formula; system; theory; remark; result
Y-substituted wurtzite AlN (33.3% cation-site substitution); (0001) film at -2% biaxial strain, one quasi-random Al32Y16N48 cell, uniform polarization reversal through the layered hexagonal structure; r2SCAN; -; spontaneous polarisation along c, taken as half the switched charge 117.3 μC/cm2
Y-substituted wurtzite Al0.67Sc0.33N (16.7% cation-site substitution); (0001) film at -1% biaxial strain, one quasi-random Al24Sc16Y8N48 cell, uniform polarization reversal through the layered hexagonal structure; r2SCAN; -; spontaneous polarisation along c, taken as half the switched charge 98.6 μC/cm2
w-ZnO with 4.17% Y and 2.08% compensating vacancies on the cation sublattice; stress-free, one quasi-random Zn45Y2O48 cell, uniform polarization reversal through the layered hexagonal structure; r2SCAN+rVV10; includes an atom's hop to another site; "spontaneous polarisation along c, taken as half the switched charge 85.4 μC/cm2; average anion displacement during polarization switching, measured against the cations 1.256 Å; path-averaged effective charge of an anion -2.00 e"
w-ZnO with 12.5% Al and 6.25% compensating vacancies on the cation sublattice; stress-free, one quasi-random Zn39Al6O48 cell, uniform polarization reversal through the layered hexagonal structure; r2SCAN; -; spontaneous polarisation along c, taken as half the switched charge 82.9 μC/cm2
w-ZnO with 8.33% Sc and 4.17% compensating vacancies on the cation sublattice; stress-free, one quasi-random Zn42Sc4O48 cell, uniform polarization reversal through the layered hexagonal structure; r2SCAN; -; spontaneous polarisation along c, taken as half the switched charge 76.0 μC/cm2
polar orthorhombic Hf0.5Zr0.5O2 (space group Pca2₁); (101) film at -2% biaxial strain, one quasi-random Hf16Zr16O64 cell, uniform polarization reversal through the tetragonal structure; r2SCAN+rVV10; not checked against measurements; "spontaneous polarisation along c, taken as half the switched charge 58.3 μC/cm2; projection of the spontaneous electric polarisation onto the film normal 42.8 μC/cm2"
Gd-substituted wurtzite GaN (33.3% cation-site substitution); (0001) film at +3% biaxial strain, one quasi-random Ga32Gd16N48 cell, uniform polarization reversal through the layered hexagonal structure; LDA; -; spontaneous polarisation along c, taken as half the switched charge 93.9 μC/cm2